{"formula": "[Cu(C6H18N4)(H2O)]2+ in water", "case": "square pyramidal, doublet, ligand bound by 4 amine N; ligand, in any protonation state: triethylenetetramine", "xc": "B3LYP-D4/C-PCM with no outer waters", "d_min(Cu–Namine) [Å]": 2.041, "longest Cu–N(amine) distance of the ligand [Å]": 2.053, "copper–water bond length [Å]": 2.293}